Calculated properties

Calculations on SiBr3N(CH3)2 adsorbed on Si-terminated tetragonal MoSi2(112) with rev-vdW-DF2 yield a shortest bond from adsorbate N to surface Si of 2.19 Å, a C-N bond length within the adsorbate of 1.50 Å, a N-Si bond length within the adsorbate of 1.81 Å and a longest Si-Br bond length within the adsorbate of 2.23 Å.

With rev-vdW-DF2, we obtain for SiN(ads) on CoSi(100) with Co/Si termination a shortest bond from adsorbate N to surface Si of 1.79 Å, a shortest bond from adsorbate N to surface Co of 1.84 Å, a shortest bond from adsorbate Si to surface Co of 2.39 Å, a shortest bond from adsorbate Si to surface Si of 2.64 Å and a N-Si bond length within the adsorbate of 1.80 Å.

Calculations on SiBrN(CH3)2 on Si-terminated NbSi2(10-12) with rev-vdW-DF2 yield a shortest bond from adsorbate N to surface Si of 1.95 Å, a shortest bond from adsorbate Si to surface Si of 2.50 Å, a shortest bond from adsorbate Si to surface Nb of 2.62 Å, a C-N bond length within the adsorbate of 1.48 Å, a N-Si bond length within the adsorbate of 1.93 Å and a Si-Br bond length within the adsorbate of 2.31 Å.

With r2SCAN+rVV10, we obtain for NH3 adsorbed on bare β-Si3N4(0001) (coverage 0.67 per nm², intact) (remark: the surface is metastable, as it has a lower form) a shortest bond from adsorbate N to surface Si of 1.84 Å, a shortest hydrogen bond (N-H···N, from the adsorbate's H to the acceptor) of 1.73 Å and a largest change in N-H bond length on adsorption of 0.043 Å.

Calculations on Ta(NtBu)(NEt2)3 adsorbed on bare NiSi(010), in the setting Pnma, whose b is the shortest axis (coverage 0.44 per nm², intact) with rev-vdW-DF2 (remark: the thin slab distorts; the surface is metastable, as it has a lower form) yield a shortest bond from adsorbate N to surface Si of 1.95 Å.

Calculations on SiH2N(CH3)2 on Si-terminated CoSi2(111) with rev-vdW-DF2 yield a shortest bond from adsorbate N to surface Si of 1.97 Å, a shortest bond from adsorbate Si to surface Co of 2.28 Å, a shortest bond from adsorbate Si to surface Si of 2.67 Å, a C-N bond length within the adsorbate of 1.48 Å, a N-Si bond length within the adsorbate of 1.90 Å and a Si-H bond length within the adsorbate of 1.50 Å.

With rev-vdW-DF2, we obtain for (CH3)3CNH2 on Si-terminated tetragonal WSi2(112) a shortest bond from adsorbate N to surface Si of 2.00 Å, a C-C bond length within the adsorbate of 1.53 Å and a C-N bond length within the adsorbate of 1.52 Å.

Calculations on NH2 adsorbed on amorphous SiO2 with 4.1 F per nm² (coverage 0.69 per nm², intact) with r2SCAN+rVV10 (remark: one small patch, and a learned potential made the glass; the surface is metastable, as it has a lower form) yield a shortest bond from adsorbate N to surface Si of 1.97 Å, a shortest hydrogen bond (N-H···F, from the adsorbate's H to the acceptor) of 2.04 Å and a largest change in N-H bond length on adsorption of -0.009 Å.

With rev-vdW-DF2, we obtain for SiIN(C(CH3)(NCH3))(CH3) adsorbed on Si-terminated IrSi(011) (axes b < a < c) a shortest bond from adsorbate N to surface Si of 1.86 Å, a shortest bond from adsorbate Si to surface Ir of 2.31 Å, a longest C-N bond length within the adsorbate of 1.47 Å, a C-C bond length within the adsorbate of 1.50 Å, a N-Si bond length within the adsorbate of 1.83 Å and a Si-I bond length within the adsorbate of 2.53 Å.

Calculations on NF3 on clean Si0.5Ge0.5(100), p(2×2) reconstruction with asymmetric (buckled) dimers (coverage 0.82 per nm², intact) with r2SCAN+rVV10 (remark: one random arrangement of the alloy; at best metastable, as a reacted form is lower in r2SCAN+rVV10) yield a shortest bond from adsorbate N to surface Si of 2.27 Å and a largest change in F-N bond length on adsorption of -0.014 Å.